Simulation summary

tetragonal Mg2NF(001) with an orthorhombic In4Se3(010) overlayer by r²SCAN+rVV10 => separation work 0.42 J m-2, shortest nearest-neighbour distance across the interface 2.42 angstrom, interface dipole potential 1.55 eV